According to DFT (r2SCAN), the Zr2Ti2C3 (101) surface [C2/m] (remark: on (101), with the saddle 0.84 eV below the gas) has an activation barrier Ea for dissociative adsorption of H2O(g) calculated with the r2SCAN functional of 0.00 eV. At the r2SCAN+D4 level, ZnAl2 [P-3m1] shows a shear modulus of 32 GPa and an E-modulus of 86 GPa. At the r2SCAN+rVV10 level, YAl3C3 [P6_3/mmc] shows a heat of formation of -0.4 eV atom⁻¹. According to DFT (r2SCAN), Bi7Ga16ReS32 [I4] has a theoretical energy band gap of 0.6 eV.